| Compound | Case | Functional | Density of electronic states g(E) within roughly 0.2 eV on either side of the Fermi level [states/eV per atom] | Fermi-surface average of vF [10⁵ m/s] | Isotropically averaged Drude plasma energy [eV] | Intraband plasma frequency ωp (E ∥ c) [eV] | Direction-averaged ρλ [10⁻¹⁶ Ω m²] | ρλ perpendicular to the c-axis [10⁻¹⁶ Ω m²] |
|---|---|---|---|---|---|---|---|---|
| hR3-calcium disilicide | P = 4 GPa | PBEsol | 0.255 | 4.079 | 2.516 | 3.014 | 35.23 | 36.75 |